Calculated properties

According to LDA+U, the (001) surface of Al2V2O7 (space group C2/c) (4.8 Å film) has an electron affinity of 4.7 eV.
According to rVV10, a sheet of PH4I (space group P4/nmm) (1 layer) has an electron affinity of 2.5 eV.
At the vdW-DF3-opt1 level, the (110) facet of Rb2KRhF6 (space group Fm-3m, No. 225) (slab thickness = 12.6 Å) shows an electron affinity of 2.6 eV.
At the N12-SX level, the (110) facet of BaSrSi (space group F-43m, No. 216) (slab thickness = 13.6 Å) shows an electron affinity of 2.2 eV.
According to DFT-PBEsol, a (11-20)-cut slab of SrBiO3 (~12 Å thick, indexed on the ordered crystal's axes, outermost O replaced by Se) has an electron affinity of 5.3 eV.
At the r2SCAN+D4 level, the (100) facet of In5AsSb4 (space group I-4, No. 82) (slab thickness = 15.2 Å) shows an electron affinity of 3.6 eV.
At the DFT (LDA) level, the (11-20) facet of KLiTlSb (space group R3m, No. 160) (slab thickness = 9.4 Å) shows an electron affinity of 3.2 eV.
At the DFT-r2SCAN level, the (010) facet of Cd3O2S (space group Cc, No. 9) (slab thickness = 5.7 Å) shows an electron affinity of 4.5 eV.